At the HSE06 (relaxed in HSE06) + transition-state theory with r²SCAN prefactors level, interstitial H in amorphous In-Hf-Zn-O with an In:Hf:Zn atomic ratio of 3:1:2 (realization no. 2 of the 145-atom cell) (remark: a learned potential made the glass; the activation energy is too high, to judge by measurements on In-Ga-Zn oxides) shows a log10 of the defect's diffusivity in cm²/s (charge +1, at 100 °C) of -16.2, a log10 of the defect's diffusivity in cm²/s (charge +1, at 200 °C) of -12.9, a log10 of the defect's diffusivity in cm²/s (charge +1, at 300 °C) of -10.8 and a log10 of the defect's diffusivity in cm²/s (charge +1, at 400 °C) of -9.4.

According to r²SCAN+rVV10, the band of the antisymmetric C-H stretch of CH3 bonded to C (4 modes per cell) at the reacting site after the step Si-H* + Hf(MeCp)2Me(OMe) → Si-Hf(MeCp)2(OMe)* + CH4 on H/Si(100)-(2×1) at 1 ML coverage (one H on each dimerized Si) (1.2 nm² surface cell) (remark: the product may have lower forms) has a harmonic wavenumber of the band's lowest mode of 3070 cm-1, a harmonic wavenumber of the band's highest mode of 3119 cm-1, a harmonic wavenumber (as seen by a field normal to the surface) of 3094 cm-1 and a harmonic wavenumber (as seen by a field parallel to the surface) of 3088 cm-1.

At the PBEsol on HSE06 geometries level, an In–Li defect pair (In_Hf–Li_i) in monoclinic HfO2 (charge -1, spin 1/2, about C1 symmetry, nucleus: Hf with 7 O at 2.07 to 2.24 Å and 1 Li at 2.53 Å, with the most spin) (remark: this charge is never the stable one) shows a net spin on the atom (in its Voronoi cell) of 0.236 electrons.

At the LDA on r²SCAN+rVV10 geometries level, a Pca2_1 ZrO2 (011) slab in vacuum (12 cation layers) (bulk polarization along c, pristine surfaces) (remark: not checked against measurements) shows an energy of the crystal that it was cut from relative to the bulk monoclinic (P21/c) phase of 40.1 meV per cation.

According to r2SCAN, an extra B atom in amorphous Cu50Ta50 (relaxed from the largest voids, mean over sites) (remark: this method missed its lab check; a learned potential made the glass; single hops understate the barrier to diffusion) has a barrier of the easiest single hop of 0.91 eV.

According to DD-r²SCAN, Cu replacing Ga in CuAu-I ordered InGaAs2 (spin state with total moment 1 μB for defect charge -1 and 0 μB for defect charge -2) has a transition level above valence band (-1/-2) of 0.53 eV and a transition level below conduction band (-1/-2) of 0.12 eV.

At the rev-vdW-DF2 level, RuO4* → RuO3* + O* on Ru(0001) precovered with 5.9 CO/nm² (supercell area of 1.02 nm²) (remark: this method missed its lab check on clean surfaces' barriers; an adsorbed state may be short-lived; it may split as it lands) shows an activation barrier from the adsorbed reactant of 0.04 eV.

At the HSE06 level, Ta on Ga's site in wurtzite GaN (P63mc) (charge +1, spin 1/2, about Cs symmetry, nucleus: Ga with 4 N at 1.93 to 1.97 Å, 3.28 Å from the atom with the most spin, mean of 2 alike) (remark: the isotropic part lacks core polarization) shows a principal ⁶⁹Ga hyperfine value (smallest in size) of 42.0 MHz, a principal ⁶⁹Ga hyperfine value (middle in size) of 43.1 MHz and a principal ⁶⁹Ga hyperfine value (largest in size) of 48.9 MHz.

According to rev-vdW-DF2, the reaction CH3OH* → CH2OH* + H* on Rh(211) precovered with 1.7 hfac per nm² (1.78 nm² cell, hfac: hexafluoroacetylacetonate) (remark: this method missed its lab check on clean surfaces' barriers; the layer has a lower arrangement that the search missed; the layer rearranges into a higher form than its reference, and a lower one may exist; the search may have missed a lower arrangement of the layer; the clean surface's cell may differ in width) has an energy of the transition state less that on the clean surface, both relative to the gas of -0.29 eV.

At the HISS level, a •O=Hf2 center near the interface of a-HfO2 with single-layer MoS2 (1.2 Å into the amorphous HfO2 from interface 1, total charge 0, reaction: O-H + H′2 → O-H′ + HH′) (remark: one path at one site in one model; not checked against measurements) shows a forward barrier of 1.42 eV, a reverse barrier of 1.42 eV and a reaction energy (final less initial state) of 0.00 eV.

At the HISS level, O-vacancy defect near the interface of an amorphous La2O3 film on amorphous SiO2 (0.3 Å into the amorphous SiO2 from interface 1, total charge +2, reaction: H in the O vacancy + H on a nearby anion → the vacancy + H2) (remark: one path at one site in one model; the end was held apart, and is no minimum; the H2 is bound to the site; the reactants have a lower arrangement; not checked against measurements) shows a reaction energy (final less initial state) of 1.93 eV.

According to PBEsol, polar Pca2₁ Hf0.25Zr0.75O2 containing Sr on 6.25% of cation sites together with compensating O-site vacancies on 3.12% of O sites (zero stress, single Zr23Hf7Sr2O62 SQS, lowest-energy unconstrained switching path found, 32 f.u. reversed) (remark: not checked against measurements) has a switching barrier of 25.0 meV per formula unit.